DFT (r2SCAN) run on VMnMgS4 [Imm2], 600 K finished: frequency below which heat is carried (50%) = 51 cm-1, frequency below which heat is carried (90%) = 135 cm-1
hybrid DFT (HSE06) run on TaV2O6 [Amm2], V 2p3/2 core level finished: binding energy from the valence band top = 511.58 eV
r²SCAN+U run on MgCo2V2O8 [C2/m], at 600 K finished: median free path (heat carriers) = 14 nm, median speed (heat carriers) = 3.6 km/s, median lifetime (heat carriers) = 3.7 ps
r²SCAN with spin–orbit coupling run on rubidium guanidinate (CH4N3Rb) [Pnma], holes finished: highest power factor over relaxation time (300 K) = 8.0 ×10¹⁰ W/(m K² s), highest power factor over relaxation time (600 K) = 18 ×10¹⁰ W/(m K² s), highest power factor over relaxation time (900 K) = 22 ×10¹⁰ W/(m K² s)
r²SCAN+rVV10 run on YSbSe3 [P21/m] finished: energy above hull = 30 meV/atom, cohesive energy = 4.26 eV/atom, density = 5.24 g/cm³, formation energy with spin-orbit coupling = -1.205 eV/atom
DFT (r2SCAN) run on Pd7ScSr2P3 [I-4m2] finished: resistivity rise at 300 K = 0.37 % per K, resistivity at 77 K = 6.3 μΩ cm, resistivity of 8nm wire along best of three axes at 300 K = 36 μΩ cm, current weighted mean free path at 300 K = 6.7 nm, Drude lifetime at 300 K = 13 fs, electronic thermal conductivity by Wiedemann Franz at 300 K = 19 W/(m K)
DFT (r2SCAN) run on Hf3O3N2 [Cm] finished: elastic constant (C46) = -0.3 GPa
r²SCAN and HSE06 run on VCu3O6 [Cmc21] finished: largest shear thickness coupling k2 = 1.6 %, largest clamped film e31f = 0.75 C/m², largest harvesting figure = 4.3 GPa
DFT (r2SCAN) run on Hf2La2O5Se2 [I4/mmm] finished: strongest infrared line = 261 cm-1, strongest infrared line's intensity = 3547 km/mol, total infrared intensity = 12050 km/mol, highest polar longitudinal frequency = 961 cm-1
r²SCAN+rVV10 run on CeCs2I4Br2 [C2/m] (remark: has imaginary modes; without LO-TO splitting) finished: highest zone-center phonon = 208 cm⁻¹
DFT (r2SCAN) run on aluminum arsenate (AlAsO4) [I-4] (remark: signs depend on the cell's orientation) finished: electrons' part of the Pockels coefficient (r63) = -0.78 pm/V, electrons' part of the Pockels coefficient (r41) = -0.77 pm/V, electrons' part of the Pockels coefficient (r13) = -0.29 pm/V, electrons' part of the Pockels coefficient (r51) = -0.29 pm/V
r²SCAN with spin–orbit coupling run on Cu2InAlS4 [I-42m] (remark: The undoped crystal's own electrons and holes change the coefficient by 10 μV/K or more up to 10¹⁸ per cm³ at 900 K, and the second set's often at heavier doping and lower temperature too. Those values hang on the gap, and on giving electrons and holes the same relaxation time. r2SCAN usually makes a gap too narrow. HSE06 gives these bands a gap of 1.75 eV) finished: undoped Seebeck coefficient with scattering by density of states (600 K) = -725 μV/K, undoped Seebeck coefficient with scattering by density of states (900 K) = -472 μV/K